Calculated properties

| Crystal | Method | Remark | log10 of the forward rate coefficient in s⁻¹ at 200 °C | log10 of the forward rate coefficient in s⁻¹ at 300 °C | log10 of the forward rate coefficient in s⁻¹ at 400 °C | log10 of the reverse rate constant in s⁻¹ at 300 °C, per site at unit coverages |
|---|---|---|---|---|---|---|
| the reaction SiCl2CH3* → SiClCH3* + Cl* on Ru(0001) | harmonic transition-state theory on r2SCAN+rVV10//rev-vdW-DF2 | the same calculation in rev-vdW-DF2 missed its lab check on barriers | 11.6 | 11.7 | 11.9 | 4.0 |